Calculated properties

Formula & Symmetry & Functional & Compression modulus [GPa] \\
\hline
monoclinic NbTe2 & C2/m & r²SCAN+rVV10 & 41 \\
InGa$_3$O$_6$ & P$\bar{1}$ & r2SCAN & 165 \\
SrPtGa & Pnma & r2SCAN & 77 \\
InAlTe3 & Cc & r²SCAN+rVV10 & 26 \\
Ca$_3$AsI$_3$ & I4$_1$32 & r²SCAN+rVV10 & 26 \\
TiCuSiAs & P4/nmm & r2SCAN & 131 \\
VNi$_9$Al$_2$ & P4/mmm & r2SCAN & 216 \\
Ga$_2$GeSe & I$\bar{4}$2d & r²SCAN+rVV10 & 62 \\
La$_4$Mg & I4/mmm & r2SCAN & 27 \\
PaN & Fm-3m & r2SCAN & 234 \\
Sb10Se3 & R-3m & r²SCAN+rVV10 & 38 \\
Ni$_2$PdSi & Cmcm & r2SCAN & 201 \\
Ca2Nb2O7 & Fd-3m & r2SCAN & 155 \\
CaO$_3$ & Aea2 & r²SCAN+rVV10 & 85 \\
IrPd2 & Cmcm & r2SCAN & 240 \\
δ′-dititanium nitride & I4$_1$/amd & r2SCAN & 193 \\
Cu$_3$ScSe$_3$ & R$\bar{3}$ & r2SCAN & 71 \\
Ta$_2$Ni$_9$Be & P4/mmm & r2SCAN & 230 \\
GdZnSbO & P4/nmm & r2SCAN & 72 \\
YNi$_4$Si & Cmmm & r2SCAN & 169 \\
Y$_4$GeN$_3$ & P6$_3$/mmc & r2SCAN & 133 \\
CaAs$_2$P & P$\bar{1}$ & r2SCAN & 46 \\
CdAlBiTe & R3m & r2SCAN & 42 \\
β-K2SO4-type Cs2SeO4 & Pnma & r²SCAN+rVV10 & 29 \\
Ni$_2$Ir & Cmcm & r2SCAN & 239 \\
Zr$_2$MoPd & P4/mmm & r2SCAN & 151 \\
NdNiGe$_3$ & Cmmm & r2SCAN & 103 \\
MgRu2Si & Cmcm & r2SCAN & 164 \\
Y5ZrN6 & C2/m & r2SCAN & 185 \\
InGa2N3 & Cmc21 & r²SCAN+rVV10 & 180 \\
La$_2$ZrO$_5$ & Pnma & r2SCAN & 144 \\
SrCu2S2 & I41/amd & r2SCAN & 46 \\